crystal & space group & case & method & result \\
\hline
CaBi & P4/mmm & (110) surface, 10.5 Å film & DFT (PBEsol) & surface energy γ 0.47 J/m2 \\
Y2ZrZn3 & P-3m1 & (10-10) surface, 16.8 Å film & r²SCAN+SOC & work function φ 3.11 eV \\
Ca$_3$InNSb$_2$ & Immm & neutral indium vacancy, pure-element reservoirs, 35-atom supercell & DFT (PBEsol) & E$_f$ 2.02 eV \\
Pt5Se8Te2 & P-1 & Sb substituting for Se (site 1 of 4), 1 in 16 & r2SCAN meta-GGA & DOS near E$_F$ (about ±0.4 eV) 0.227 states/eV per atom \\